Calculated properties

| crystal | system | theory | remark | thermodynamic transition level ε(+6/+5) relative to the valence band maximum of amorphous In2O3 [eV] |
|---|---|---|---|---|
| N_O + F near the interface of amorphous HfO2 on amorphous In2O3 | 5.5 angstroms inside the In2O3 (amorphous) from interface 1 | HSE06 | one site in one model; one charge is only metastable; the glass itself may hold the carrier; includes a wider rearrangement of the stack; an unsure charge correction; its depth differs with its charge; this method missed its lab check | 2.91 |